Calculated properties

According to RPBE//rev-vdW-DF2, the bond scission of adsorbed CF2O that gives CFO* and F* on copper (111) (remark: not checked against measurements) has an energy change of the surface reaction, each species adsorbed on its own of 0.18 eV.
According to r2SCAN+rVV10//rev-vdW-DF2, surface-bound COOH on aluminum-terminated RuAl(100) (remark: the same calculation in rev-vdW-DF2 missed its lab check) has a ΔE_form with H2O, CH4 and H2 gases as the energy reference of 1.13 eV.
According to optB88-vdW//rev-vdW-DF2, surface-bound CH3C(CH3)NCHCH on silicon-terminated NiSi2(111) (remark: the same calculation in rev-vdW-DF2 missed its lab check) has a ΔE_form with CH4, NH3 and H2 gases as the energy reference of 4.73 eV.
According to harmonic transition-state theory on r2SCAN+rVV10//rev-vdW-DF2, the reaction SiF* → F* + Si* on Ir(211) (remark: the same calculation in rev-vdW-DF2 missed its lab check on barriers) has a 200 °C forward rate constant, log10(k/s⁻¹) of -9.8, a 300 °C forward rate constant, log10(k/s⁻¹) of -5.8, a 400 °C forward rate constant, log10(k/s⁻¹) of -3.0 and a 300 °C reverse rate constant per site at unit coverages, log10(k/s⁻¹) of 5.2.
At the rev-vdW-DF2 level, CH3CC(O)CHC* on Ru(0001) shows a net Bader charge of the adsorbate of -0.94 e, a ΔWF on adsorption, 1.02 nm² per adsorbate of 0.16 eV and a maximum harmonic vibrational wavenumber of the adsorbate of 3068 1/cm.
At the r2SCAN+rVV10 level, lanthanum- and gallium-doped Pca2_1 Hf0.5Zr0.5O2 with the two dopants on 3.12% and 3.12% of the cation sites respectively and 1.56% of the O sites vacant for charge compensation (zero stress, single Hf15Zr15LaGaO63 SQS, homogeneous polarization switching via Pbcm, O ions crossing the cation planes) shows a mean anion–cation relative displacement of 0.699 Å and an effective charge per anion over the polarization reversal path of -2.03 e.
According to transition-state theory on rev-vdW-DF2//r2SCAN+rVV10, the reaction N-H* + AlMe2(OiPr) → N-AlMe(OiPr)* + CH4 (first ligand exchange) on α-cristobalite SiO2(101) with 4.9 NH2 per nm² (1.63 nm² cell) (remark: r2SCAN+rVV10 missed its lab check on barriers; the surface is metastable, as it has a lower form) has a log₁₀ of the first-order rate constant for reaction from the adsorbed state, in s⁻¹, at 100 °C of -4.6, a log₁₀ of the first-order rate constant for reaction from the adsorbed state, in s⁻¹, at 200 °C of -1.1, a log₁₀ of the first-order rate constant for reaction from the adsorbed state, in s⁻¹, at 300 °C of 1.2 and a log₁₀ of the first-order rate constant for reaction from the adsorbed state, in s⁻¹, at 400 °C of 2.8.
According to r2SCAN ΔSCF on r2SCAN+rVV10 geometries, a Si atom (bonded to O and 3 C) of intact adsorbed SiMe3(OH) on amorphous Al2O3 with 7.2 OH groups/nm² (surface concentration Γ = 0.90 nm⁻²) (remark: its lab check passed, but had no case like this; one small patch, and a learned potential made the glass; the surface is metastable, as it has a lower form) has a Si 2p3/2 binding energy (referenced to the vacuum level of the adsorbate-free surface, calibrated to one measured line) of 107.09 eV.